Simulation summary

Ta(NtBu)(NEt2)3 adsorbed on hydroxylated rutile SnO2(110), with 4.7 terminal OH and 4.7 bridging OH per nm², coverage 0.58 per nm², reacted: TaC16H40N4 (with H from the surface, on O)
functional: r²SCAN+rVV10
remark: not checked against measurements; depends on the slab's thickness; other products may be lower
reactive adsorption energy from the gas (negative if exothermic): -2.00 eV

cubic Nb in Im-3m, Mn_i diffusion
functional: PBEsol on r²SCAN geometries
magnetic moment of Mn (at the transition state): 0 μB

corundum (Al2O3), chromium dopant on an aluminum site (Cr_Al), charge +1, spin 1, about C1 symmetry, nucleus: Al with 6 O at 1.85 to 1.96 Å, 3.26 Å from the atom with the most spin, mean of 2 alike
functional: DFT-HSE06
remark: the isotropic part lacks core polarization
isotropic ²⁷Al hyperfine coupling a: 4.12 MHz
axial ²⁷Al hyperfine coupling b (A∥ = a + 2b): 0.81 MHz

lead adatom on tantalum (110)
functional: RPBE
remark: the same calculation in r2SCAN+rVV10 missed its lab check on barriers
hopping diffusion barrier in the easiest direction: 0.109 eV

otherwise clean Si(001)-2×1, with its top layer of Ge, reaction SnH2* → SnH* + H* (decomposition of an adsorbed fragment; the group's H moves to a surface Ge atom that is bonded to its site) bridging neighbouring atoms of two dimers in one row (Ge and Ge), 2.36 nm² cell
functional: r²SCAN+rVV10
remark: this method missed its lab check on barriers; the reference surface relaxed to a lower form
activation barrier: 0.53 eV
reverse barrier: 0.87 eV

the aqueous cleavage of the Si-H bond of Si(SiH3)(OH)2-H (a cluster model of silicon) by HF2⁻ with NH4⁺, 3 further explicit waters, etchant at 1 mol/L, its parts already together, associative path
functional: ωB97M-V/SMD//B3LYP-D4
remark: this method missed its lab check
gas-phase electronic part of the Gibbs energy barrier at 25 °C: -10.9 kJ/mol
continuum solvation part of the Gibbs energy barrier at 25 °C: 14.8 kJ/mol
zero-point part of the Gibbs energy barrier at 25 °C: 5.3 kJ/mol
thermal enthalpy part of the Gibbs energy barrier at 25 °C: -4.3 kJ/mol
entropic (-TΔS) part of the Gibbs energy barrier at 25 °C: 60.6 kJ/mol

Ge(110) with a monolayer of H (one on each outermost Ge atom), etch step F2(g) → F (on the site's neighbour Ge) + F (on the site's own Ge), with the surface's Ge-Ge (the named bond) parted (the first reaction of F2 near the Ge-Ge chain bond of (*Ge)(*GeH)2GeF), simulation cell of 1.36 nm²
functional: r²SCAN+rVV10
remark: this method missed its lab check on barriers; another bond may react more easily; no saddle was found
activation barrier (from the start of the path): 0.00 eV

Ti(C4H4O6)(H2O)4⁺ (aq), octahedral, doublet, ligand bound by 1 alcohol O and 1 carboxyl O, protonated at alcohol O and carboxyl O; ligand, in any protonation state: L-tartrate
functional: B3LYP-D4/C-PCM with no outer waters
bond length from Ti to the ligand's alcohol O: 1.864 Å
bond length from Ti to the ligand's carboxyl O: 2.075 Å
shortest bond length from Ti to water: 2.101 Å
longest bond length from Ti to water: 2.147 Å

an extra S atom in amorphous WSi2, mean over cells, no tunneling
functional: PBEsol + harmonic transition-state theory on rescaled r²SCAN geometries and vibrations
remark: not checked against measurements; a most stable site has a host atom moved to another place, and a lower one may have been missed; for H in metallic glasses such barriers are mostly above the measured ones; a learned potential made the glass; may be off by several orders of magnitude
log10 of the diffusivity in m²/s (25 °C): -61.3
log10 of the diffusivity in m²/s (100 °C): -50.3
log10 of the diffusivity in m²/s (400 °C): -30.9

SiF3-OSi(OH)3 cluster model of SiO2 at the fourth transition state of its aqueous Si-O bond cleavage by OH⁻, 6 further explicit waters, etchant at 1 mol/L, associative path; at this point: 2 H transfers
functional: B3LYP-D4/C-PCM
Si-O distance (bond to the leaving group): 1.727 Å
magnitude of the imaginary frequency: 747 cm-1

a-Ga-Zn-O (cation ratio Ga:Zn = 2:1), Zn atom (bonded to 4 O; 3.52 Å from the defect) at an O vacancy (charge +2; the missing O was bonded to 2 Ga and 1 Zn; nearest metals Zn at 2.2 Å, Ga at 2.7 Å, Ga at 3.3 Å, Ga at 3.5 Å and Zn at 3.5 Å)
functional: HSE06 on r²SCAN geometries
remark: such values missed their lab check; a learned potential made the glass
quadrupole coupling C_Q of ⁶⁷Zn: -11.0 MHz

an O vacancy near the interface of amorphous La2O3 on amorphous HfO2, 5.7 Å into the amorphous La2O3 from interface 1, total charge +1, reaction: H in the O vacancy → the vacancy + H on a nearby anion
functional: DFT-r2SCAN
remark: one path at one site in one model; may include a change elsewhere in the stack; a lower spin state wasn't relaxed; only H's modes are counted; not checked against measurements
zero-point correction to the forward barrier (with hydrogen): -0.047 eV
zero-point correction to the forward barrier (with deuterium): -0.033 eV
zero-point correction to the reverse barrier (with hydrogen): -0.158 eV
zero-point correction to the reverse barrier (with deuterium): -0.111 eV
zero-point correction to the reaction energy (with hydrogen): 0.111 eV
zero-point correction to the reaction energy (with deuterium): 0.078 eV

O-site P in free-standing BiOCl single layer
functional: r²SCAN+rVV10 + spin-orbit coupling
remark: one charge is never the lowest in HSE06 (negative U); such values missed their lab check
transition level above valence band (+1/0): 2.70 eV
transition level below conduction band (+1/0): 0.15 eV
transition level relative to the vacuum level (+1/0): -5.04 eV
transition level above valence band (0/-1): 1.08 eV
transition level below conduction band (0/-1): 1.77 eV
transition level relative to the vacuum level (0/-1): -6.66 eV

a-In-Ga-O (cation ratio In:Ga = 1:1), In atom (bonded to 5 O; 3.86 Å from the defect) at interstitial H (charge -1; as H on metal; nearest metals Ga at 1.7 Å, In at 1.8 Å, Ga at 2.7 Å, In at 3.1 Å and Ga at 3.3 Å)
functional: DFT-r2SCAN
remark: not checked against measurements; a learned potential made the glass; usually not the lowest form at this charge; includes a lasting rearrangement of the glass; without the cell's charged background, about 0.2 eV higher per unit of positive charge; with the core hole its sign may differ
initial-state In 1s binding-energy shift (relative to its element's mean in the defect-free film): -0.16 eV
initial-state In 1s binding-energy shift (relative to the same atom without the defect): 0.25 eV

clean InAs(110), reaction P (adatom) + As (top layer) → P (top layer) + As (adatom) (incorporation of an adatom), 1.57 nm² cell
functional: r²SCAN+rVV10
mean length of the P atom's bonds to the host (as an adatom): 2.56 Å
mean length of the P atom's bonds to the host (in the top layer): 2.52 Å

excess Mo atom in non-crystalline Ta3N5, in the +4 charge state, mean over the most stable site of each cell
functional: DFT-r2SCAN
remark: a learned potential made the glass
Bader charge of Mo: 2.05 e
net spin moment: 0.0 μB

(101)-oriented alpha-cristobalite SiO2 with 4.9 Q3 Si-OH surface sites per nm², band of the antisymmetric Si-O stretch of O bonded to two Si (one mode per cell) at the reacting site before the step O-SiMe3* + AlCl3 → O-AlCl2* + SiMe3Cl (earlier: SiMe3(NMe2) binds at O-H and loses NMe2 as HNMe2), in-plane cell area of 1.6 nm²
functional: rev-vdW-DF2
mean length of the stretching bonds: 1.640 Å

ZnO in the P63mc structure containing 5.9×10²⁰ lanthanum impurities per cubic centimeter on 1.39% of the zinc lattice positions, neutral dopants on a regular lattice, r2SCAN cell of the dopant-free crystal, SOC off
functional: TASK on r²SCAN geometries
remark: not checked against measurements
number of free electrons per dopant: 1

the reaction SiCl2CH3* → CH3* + SiCl2* on Si/Ti-terminated C54-TiSi2(131) (axes a < b < c)
functional: harmonic transition-state theory on optB88-vdW//rev-vdW-DF2
remark: the same calculation in rev-vdW-DF2 missed its lab check on barriers
log10 of the forward rate constant in s⁻¹ (200 °C): -5.8
log10 of the forward rate constant in s⁻¹ (300 °C): -2.6
log10 of the forward rate constant in s⁻¹ (400 °C): -0.3
log10 of the backward rate constant in s⁻¹ (300 °C, per site at unit coverages): -2.1

2H-AlN, carbon dopant on an aluminum site (C_Al), total magnetic moment 0 μB for q = -1 and 1 μB for q = -2, metastable configuration at q = -1
functional: DFT-r2SCAN
remark: it has rearranged away from the named sites; one charge is never the lowest (negative U); this method missed its lab check
transition level above valence band (-1/-2): 4.39 eV
transition level below conduction band (-1/-2): 0.51 eV

zinc-blende CdTe in F-43m, barium dopant on a cadmium site (Ba_Cd)
functional: r²SCAN+rVV10 with HSE06 band edges
highest stable charge: 1 e
lowest stable charge: 0.00 e

diamond cubic Si in Fd-3m, defect pair of interstitial iron and a substitutional gold atom (Fe_i–Au_Si), charge 0, spin 3/2, about Cs symmetry, nucleus: Si with 4 Si at 2.34 to 2.35 Å, 4.74 Å from the atom with the most spin, mean of 2 alike
functional: DFT-HSE06
remark: the isotropic part lacks core polarization
isotropic ²⁹Si hyperfine coupling a: -5.84 MHz
axial ²⁹Si hyperfine coupling b (A∥ = a + 2b): -1.08 MHz

tetragonal VAl3 in I4/mmm, tI8 D0₂₂, shear loading on (001) toward [010], all other stresses relaxed
functional: DFT-r2SCAN
true shear stress (at 21% shear strain): 18.7 GPa

otherwise unpassivated GaSb(110) surface, reaction In(CH3)2* → InCH3* + CH3(g) (desorption of a radical) at a surface Sb atom, A = 1.58 nm² per surface cell
functional: r²SCAN+rVV10
length of the In-C bond before it breaks: 2.17 Å